10^20 cm⁻³ Ta-doped WSe2 from growth at 900 °C and anion share 0.75 / VASP (PBEsol) / log10 of the holes per cm³ 20.00 / log10 of the solubility per cm³ 21.00 / supersaturation -0.549 eV
10^18.35 cm⁻³ Na-doped SnSe from growth at 490 °C and anion share 1 / VASP (PBEsol with hybrid band edges) / log10 of the holes per cm³ 19.01 / log10 of the compensating charge per cm³ 13.93 / log10 of the solubility per cm³ 20.03 / supersaturation -0.423 eV
sample of ZnTe grown at 1000 °C (anion share 1) with 10^20.7 Cu and 10^20.53 In dopant atoms per cubic centimeter / our DFT code (r2SCAN) / log10 of the holes per cm³ 20.25 / log10 of the compensating charge per cm³ 20.07 / log10 of the solubility per cm³ 20.90 / supersaturation -0.161 eV
AlSb with 33% AlAs, doped with 10^18.2 cm⁻³ Zn, grown at 750 °C with anion share 0.5 / HSE (33% exact exchange) defect energies in mass action / log10 of the holes per cm³ 17.97 / supersaturation -0.577 eV
solid solution of 30 mol% MoS2 in WS2, Ta-doped at a level of 10^20.7 cm⁻³, grown under hydrogen (10^−4 bar, 900 °C, anion share 0.7) and thermally annealed at 550 °C / VASP (PBEsol with hybrid band edges) (remark: hydrogen from H2 or its compound with the anion, whichever gives it the lower chemical potential) / log10 of the holes per cm³ 20.70 / log10 of the solubility per cm³ 20.53 / supersaturation 0.191 eV
Si_(1−x)Ge_x (x = 5%) doped with 10^18.5 cm⁻³ Ga and grown at 700 °C / VASP (PBEsol with hybrid band edges) / log10 of the holes per cm³ 18.35 / log10 of the solubility per cm³ 19.01 / supersaturation -0.195 eV
WS2 with 17% WSe2, doped with 10^20.49 cm⁻³ Nb, grown at 1100 °C with anion share 0.9 / our DFT code (r2SCAN) / log10 of the holes per cm³ 20.49 / supersaturation -0.276 eV
aluminum-doped 4H-SiC with a doping concentration of 10^18.9 cm⁻³, grown at 2200 °C and anion share 0.8 / VASP (PBEsol with hybrid band edges) / log10 of the holes per cm³ 16.54 / log10 of the solubility per cm³ 20.33 / supersaturation -1.17 eV